Calculated properties

Formula, Symmetry, Functional, I vacancy migration barrier along the lowest-energy path [eV]
Na2PbI4 (sodium lead iodide), "Cmmm, orthorhombic", "r2SCAN+rVV10 (on a learned potential's structures, which DFT didn't relax again where its forces were small, with any size correction from that potential's own relaxations)", 0.72